First-principles data

Formula & Symmetry & Theory & Bulk modulus [GPa] \\
\hline
Nd3AlGe3 (neodymium aluminum germanide) & Cmcm & r2SCAN & 77 \\
ZrSnTe4 & Cmc21 & r2SCAN & 18 \\
Zn5Te4S & P3m1 & r2SCAN+rVV10 & 55 \\
HfTiN2 (hafnium titanium nitride) & P6_3/mmc & r2SCAN & 266 \\